Computed values

* VIr4Ga3 (space group C2/m), Cd substituting for Ga (next to 8 Ir and 4 V), 1 in 12: r²SCAN electronic density of states near the Fermi level (within about 0.4 eV) 0.384 states/eV per atom, net μ_spin per cell 0.000 Bohr magnetons, maximum site-projected spin moment 0.000 Bohr magnetons
* Ge1 Ni2 Pd2 Si1 (space group No. 99), Co substitutional on Ni (Co(Ni)), on 1 of 8 sublattice sites: r2SCAN+rVV10 electronic density of states near the Fermi level (within about 0.4 eV) 0.184 states/eV per atom
* Sc10Ga3Bi3 (space group P-62m), neutral Bi vacancy, 32-atom cell: HSE electronic density of states near the Fermi level (within about 0.4 eV) 0.544 states/eV per atom
* Ag1 Cu2 Sb3 Sn3 (space group No. 146): LDA electronic density of states near the Fermi level (within about 0.4 eV) 0.444 states/eV per atom